DFT results

| Crystal | Symmetry | System | Functional | Remark | Result |
|---|---|---|---|---|---|
| InGaZnO<sub>4</sub> in the amorphous state | - | Ga atom (bonded to 5 O; 3.99 Å from the defect) at an O vacancy holding one H (charge -1; as H on metal; the missing O was bonded to 1 Ga and 2 Zn; nearest metals Ga at 1.7 Å, Zn at 1.9 Å, Zn at 2.1 Å, Ga at 3.2 Å and Ga at 3.6 Å) | r2SCAN | not checked against measurements; a learned potential made the glass; it may ionize in a larger cell; metals trap two of the electrons, and in HSE06 such forms are almost never as stable as charge +1; without the cell's charged background, about 0.2 eV higher per unit of positive charge; with the core hole its sign may differ | initial-state gallium 1s core-electron binding energy minus its mean value in the film without defects 0.35 eV; initial-state chemical shift of the Ga 1s XPS binding energy from the same atom's defect-free value 0.15 eV |
| monoclinic HfO<sub>2</sub> | P2<sub>1</sub>/c | In–vacancy defect pair (In<sub>Hf</sub>–v<sub>O</sub>), O site with Hf coordination number 3 and average bond distance 2.08 Å, supercell moment 0 μB for charge -1, 1 μB for charge -2 | r2SCAN + one-dimensional multiphonon theory with HSE06 coupling | one charge would lose its carrier to a band; such values missed their lab check badly, and real capture can be far faster | electron capture cross-section σ<sub>n</sub> at 300 K via direct multiphonon emission, defect charge q = -1 before capture 1.5e-20 cm² |
| Mo(110) (clean surface) | - | O atom (bonded to H and C, and to Mo of the surface) of intact adsorbed CF3COOH, adsorbed at a surface density of 0.89 × 10¹⁴ per cm² | PBEsol ΔSCF on r2SCAN+rVV10 geometries | not checked against measurements | oxygen 1s binding energy plus the work function of the adsorbate-free surface, relative to the 1s binding energy of oxygen bonded to hydrogen and carbon in CF<sub>3</sub>COOH vapor -3.19 eV |
| amorphous SiO<sub>2</sub> with an areal OH density of 4.1 groups/nm² | - | reaction O-H* + O-SiHCl2* → (O)2SiHCl* + HCl (later ligand exchange; following O-H* + SiHCl3 → O-SiHCl2* + HCl; the grafted Si is bonded to one O of the surface), surface cell area 1.45 nm² | rev-vdW-DF2//r2SCAN+rVV10 | r2SCAN+rVV10 missed its lab check on barriers; one patch of a glass that a learned potential made | E<sub>a</sub> 1.03 eV; reverse barrier from the adsorbed products 1.05 eV; energetic span of the reaction path, desorption included (largest rise from any state to a later one) 1.03 eV |
| CHCHCHC* → C<sub>2</sub>H<sub>2</sub>* + CHC* on Al/Rh-terminated RhAl(110) | - | - | rev-vdW-DF2 | not checked against measurements | surface reaction energy ΔE, each adsorbate in its own cell -0.07 eV |
| beta-Si<sub>3</sub>N<sub>4</sub> | - | Tc on the Si site, charge -1, atom: Si with 4 N at 1.66 to 1.76 Å, 3.0 Å from the defect | r2SCAN | - | ground-state q<sub>Bader</sub>(Si) 3.09 e; defect-induced change in the Bader charge on silicon 0.01 e |
| O vacancy near where Al<sub>2</sub>O<sub>3</sub> meets the (0001) face of 4H-SiC | - | 0.8 Å into the amorphous Al2O3 from interface 1, the Si face, (0001), of 4H-SiC against Al2O3, at a site bonded to 1 Al + 1 Si | TASK | one site in one model; includes a wider rearrangement of the stack; a lower structure may be missing; the same calculation in HSE06 missed its lab check | +2/0 trap level above the valence band edge of 4H-SiC 0.71 eV |
| pair of neutral Ni and Rb atoms in vacuum | - | lowest electronic state found, relative to the separated-atom limit | scalar-relativistic r2SCAN | not checked against measurements | potential energy of interaction with the atoms 0.6 Å apart 932.5 eV; potential energy of interaction with the atoms 0.7 Å apart 537.0 eV; potential energy of interaction with the atoms 0.8 Å apart 300.7 eV; potential energy of interaction with the atoms 0.9 Å apart 174.5 eV; potential energy of interaction with the atoms 1 Å apart 104.9 eV; potential energy of interaction with the atoms 1.1 Å apart 64.52 eV |
| monoclinic HfO<sub>2</sub>(001)/amorphous SiO<sub>2</sub> stack | - | O atom (bonded to 1 Si at 1.62 Å and 2 Hf at 2.12 to 2.23 Å; at the interface) in a stack | PBEsol ΔSCF on HSE06 geometries | atoms' shifts narrowly missed their lab check; one small model of the interface | ΔE<sub>B</sub>(O 1s) relative to the average inside monoclinic HfO<sub>2</sub> 0.58 eV; initial-state part of the O 1s shift (relative to the mean line inside the monoclinic HfO2) -0.11 eV; final-state (screening) part of the O 1s shift (relative to the mean line inside the monoclinic HfO2) 0.69 eV |
| alpha-Mg | - | single-crystalline, specularity parameter p = 0, average over crystal orientations | r2SCAN + a Boltzmann size-effect model | not checked against measurements | ρ(295 K) of a square wire, w = h = 5 nm 24.6 μΩ-cm; ρ(295 K) of a square wire, w = h = 10 nm 14.4 μΩ-cm; ρ(295 K) of a square wire, w = h = 20 nm 9.22 μΩ-cm; ρ(295 K) of a square wire, w = h = 50 nm 6.03 μΩ-cm |
| AlN | - | Co on the Al site, q = -1, 3 unpaired e⁻, directional avg., excl. free-carrier scattering | HSE06 (partly with r2SCAN force constants) + T-matrix and Boltzmann transport | the same calculation in r2SCAN missed its lab check on dopants that give free carriers; the defect's scattering is probably a little low; leaves out scattering by the defect's spin or reorientation | lattice contribution to the thermal conductivity at 300 K with 1 × 10¹⁷ defects per cm³ 339 W/m-K; lattice thermal conductivity at 300 K for a defect concentration of 1 × 10¹⁸ cm⁻³ 333 W/m-K; phonon contribution to the thermal conductivity at 300 K with 1 × 10¹⁹ defects per cm³ 288 W/m-K; lattice thermal conductivity (LTC) with 1 × 10^20 defects/cm^3 at T = 300 K 170 W/m-K; lattice thermal conductivity κ<sub>L</sub> (300 K, 1e21 defects/cm³) 66.5 W/m-K |
| extra Mo atom in amorphous SiO<sub>2</sub> with one OH group per six Si | - | defect charge +3, E<sub>F</sub> at mid-gap, mean over cells (lowest-energy site in each) | PBEsol on r2SCAN geometries | not checked against measurements; the glass is a bond-switching model; the glass settled further in some cells | solution energy with respect to elemental bulk Mo 7.48 eV; solution energy relative to an isolated Mo atom 0.36 eV |
| bare Mo(110) versus amorphous SiO2 with 4.1 OH per nm² | - | initial uptake of tricarbonyl(cycloheptatriene)molybdenum after the inhibitor butanal (100 Pa; a full layer wherever it stays), precursor at 10 Pa | transition-state theory on rev-vdW-DF2//r2SCAN+rVV10 (no better than guessing on published processes) | this method missed its lab check on sticking probabilities; first steps on ideal surfaces, not a film's selectivity; one patch of a glass that a learned potential made; the limits are for a further step that takes 1 s or no time; the slab has a lower form; this approach missed its lab check on selectivity; uptake on Mo(110) may be too low; uptake on SiO2 may be too low | lower bound on the base-10 logarithm of the uptake rate on Mo(110) relative to SiO<sub>2</sub> at 150 °C -45.4; lower bound on the base-10 logarithm of the uptake rate on Mo(110) relative to SiO<sub>2</sub> at 250 °C -37.3; lower bound on the base-10 logarithm of the uptake rate on Mo(110) relative to SiO<sub>2</sub> at 350 °C -31.8; log10(uptake rate on Mo(110) / uptake rate on SiO<sub>2</sub>) at 150 °C, upper limit -43.6; log10(uptake rate on Mo(110) / uptake rate on SiO<sub>2</sub>) at 250 °C, upper limit -33.4; log10(uptake rate on Mo(110) / uptake rate on SiO<sub>2</sub>) at 350 °C, upper limit -26.5 |
| Al(CH<sub>3</sub>CH(CH<sub>2</sub>)CH<sub>3</sub>)(acac)* → Al(CH<sub>3</sub>CH(CH<sub>2</sub>)CH<sub>3</sub>)* + acac* on Al/Ni-terminated NiAl(110) | - | acac: acetylacetonate | optB88-vdW//rev-vdW-DF2 | this method puts whole depositions too far uphill | surface reaction energy ΔE, each adsorbate in its own cell 0.96 eV |
| the aqueous half-reaction [Cu(C2H6O7P2)(H2O)3] + e⁻ ⇌ [Cu(C2H6O7P2)(H2O)2]⁻ + H2O | - | ligand, in any protonation state: 1-hydroxyethane-1,1-diphosphonate | ωB97M-V/SMD//B3LYP-D4 with 12 explicit outer waters | the method's mean absolute error on like measurements is 0.19 V | E⁰ vs. standard hydrogen electrode 0.14 V |
| a single W adatom on Rh(111) | - | unreacted with the surface | PBEsol | the same calculation in r2SCAN+rVV10 missed its lab check | E<sub>b</sub> = E<sub>slab</sub> + E<sub>atom</sub> − E<sub>slab</sub>+atom 7.27 eV |
| Si | - | vacancy–H defect pair (v<sub>Si</sub>–H<sub>i</sub>), charge 0, Cs symmetry, local vibrational mode: the 2nd highest of 3, a bend or wag of H across its bond to Si | RPBE at r2SCAN's lattice | - | vibrational wavenumber in the harmonic approximation using a cell with 64 sites and a single k point 582 cm^-1 |
| antipolar orthorhombic (Pbca) Hf<sub>0.5</sub>Zr<sub>0.5</sub>O<sub>2</sub> co-doped with 12.5 cat.% La and 12.5 cat.% Nb | - | stress-free, Hf<sub>12</sub>Zr<sub>12</sub>La<sub>4</sub>Nb<sub>4</sub>O<sub>64</sub> SQS supercell, one configuration | r2SCAN+rVV10 | - | effective coordination number (ECN) of La 6.8; mean bond distance of La to its bonded neighbours 2.370 angstrom; effective coordination number (ECN) of Hf 6.7; mean bond distance of Hf to its bonded neighbours 2.143 angstrom; effective coordination number (ECN) of Zr 6.7; mean bond distance of Zr to its bonded neighbours 2.154 angstrom |
| BaSi | Cmcm | relaxed using the r2SCAN functional, c the shortest axis and b the longest | HSE06 | - | Fermi velocity averaged over the Fermi surface 5.00 ×10⁵ m/s |
| non-crystalline In–Ga–Zn oxide with [In]:[Ga]:[Zn] = 5:1:3 | - | O atom (bonded to 3 In and 1 Zn; 3.19 Å from the defect) at an O vacancy (charge 0; the missing O was bonded to 3 In and 1 Ga; nearest metals In at 2.0 Å, In at 2.1 Å, In at 2.3 Å, Ga at 2.6 Å and In at 3.5 Å) | LAK on r2SCAN geometries | such values missed their lab check; a learned potential made the glass; it may ionize in a larger cell | ¹⁷O quadrupolar coupling constant C_Q 1.55 MHz |
| F atom transfer from adsorbed TiF<sub>3</sub> to the Al-terminated Al<sub>3</sub>Ti(110) surface, leaving TiF<sub>2</sub>* | - | - | rev-vdW-DF2 | this method missed its lab check | reaction barrier measured from the adsorbed reactant 0.66 eV |
| the gas-phase reaction P(OtBu)3 + H2O → P(OH)(OtBu)2 + tBuOH | - | - | ωB97M-V//PBE0-D3(BJ) | not checked against measurements | reaction enthalpy at 298 K 0.7 kJ mol⁻¹; ΔG (298 K, 1 bar) -12 kJ mol⁻¹; ΔG (500 K, 1 bar) -22 kJ mol⁻¹; ΔG (700 K, 1 bar) -32 kJ mol⁻¹ |
| a-GaZnO (Ga:Zn = 2:1) | - | Ga atom (neighbours O at 1.84, 1.85, 1.88 and 1.94 Å; nearest metal Ga at 2.75 Å; 2.06 Å from the defect) at an O vacancy (charge +1; the missing O was bonded to 3 Ga; nearest metals Ga at 1.9 Å, Ga at 2.1 Å, Ga at 2.4 Å, Ga at 2.8 Å and Zn at 3.1 Å) | HSE06 on r2SCAN geometries | a learned potential made the glass; this form is never the stable one in HSE06 | s-orbital spin population in the atom's PAW sphere 0.008 electrons; α minus β p-electron population in the atom's PAW sphere 0.015 electrons; d-projected spin population within the atomic PAW sphere 0.011 electrons |
| reaction MoCl<sub>2</sub>Br⁺(g) → MoClBr⁺(g) + Cl(g) | - | - | ωB97M-V//ωB97X-D3(BJ) | not checked against measurements | dissociation energy (T = 0 K) 3.52 eV |